Computed values

Crystal  Symmetry  Case  Functional  Distance between the V-Al neighbours that the load stretches most (at 12.2% shear strain) [Å]  Distance between the V-Al neighbours that the load stretches most (at 13.1% shear strain) [Å]  Distance between the V-Al neighbours that the load stretches most (at 14% shear strain) [Å]
V2AlC  No. 194  MAX phase, shear on the (0001) plane in the [1-100] direction, all other stress components relaxed  r2SCAN  3.092  3.150  3.228